DFT results

B1 lead selenide, (001) surface, 6.2 Å thick film by r2SCAN meta-GGA -> ionization energy 4.58 eV
MoSTe in R3m, sheet, 2 layers by WC (remark: doubtful) -> ionization energy 3.47 eV
AlIn₂Sc₂N₅ in #44, (010) surface, 6.8 Å thick film by GGA-PBEsol -> ionization energy 4.20 eV
Sn₂HfSe₆, ultrathin sheet by GGA-PBEsol -> ionization energy 5.82 eV
ZnMg₄O₅ in #12, (100) surface, 12.9 Å thick film by GGA-PBEsol -> ionization energy 4.30 eV
tantalum pentoxide (Ta₂O₅) in #59, (010) surface, 19.5 Å thick film by revTPSS -> ionization energy 5.59 eV
AlGa₄As₅ in #160, (112̄0) surface, 4.1 Å thick film by optB88-vdW -> ionization energy 5.29 eV
wurtzite SiGe in P63mc, (10-10) surface, 16.9 Å film, hydrogen-capped by DFT-LDA -> ionization energy 4.36 eV
Ga₆Se₅S, ultrathin sheet by DFT-LDA (remark: doubtful) -> ionization energy 5.55 eV
2H-silicon carbide, (101̄0) surface, 5.3-Å-thick slab passivated with hydrogen by r2SCAN meta-GGA -> ionization energy 5.26 eV
LiNbO3-type lithium tantalate, (112̄0) surface, 10.4 Å thick film by r2SCAN meta-GGA -> ionization energy 6.98 eV
rhombohedral aluminum fluoride, (101̄0) surface, 5.7 Å thick film by GGA-PBE -> ionization energy 9.95 eV
γ-gallium selenide in #160, ultrathin sheet, layer number N = 1 by revPBE+D3(BJ) -> ionization energy 5.74 eV; vs measured: GaSe (phase not stated): ionisation energy = 5.4 eV
wurtzite ZnTe in P63mc, (10-10) surface, 11.1 Å film by HSE06@PBE -> ionization energy 5.62 eV; vs measured: ZnTe (cubic): ionisation energy = 5.76 eV (298 K, photoelectric threshold)
zinc silicon nitride (ZnSiN₂) in #160, (112̄0) surface, 4.6 Å thick film by GGA-PBE -> ionization energy 5.55 eV
Mg₄SeTe₃ in #156, (112̄0) surface, 4.5 Å thick film by GGA-PBE -> ionization energy 6.01 eV
thallium gallium telluride (TlGaTe₂) in #140, (100) surface, 4.2 Å thick film by r2SCAN meta-GGA -> ionization energy 5.42 eV
Ge₂SeTe in #11, ultrathin sheet, layer number N = 1 by rev-vdW-DF2 -> ionization energy 4.57 eV
Sn3Se4S2 in P-1, sheet, 2 layers by HSE06@PBE -> ionization energy 6.70 eV
GeSiO₄ in #65, (010) surface, 9.2 Å thick film by r2SCAN meta-GGA -> ionization energy 7.87 eV
rutile germanium dioxide in #136, (001) surface, 4.3 Å thick film by r2SCAN meta-GGA -> ionization energy 7.21 eV
2H delafossite copper indium oxide, (112̄0) surface, 8.4 Å thick film by r²SCAN+D4 -> ionization energy 4.63 eV
layered hexagonal aluminum nitride, (112̄0) surface, 9.9 Å thick film by HSE06@PBE -> ionization energy 5.51 eV; vs measured: AlN (P63mc): ionisation energy = 9.5 eV (air-exposed epitaxial film, unchanged after sputter and anneal, synchrotron ARUPS)
rocksalt lead telluride, (001) surface, 12.9 Å thick film by GGA-PBEsol -> ionization energy 4.56 eV; vs measured: PbTe (Fm-3m): ionisation energy = 5 eV (sum of gap and electron affinity)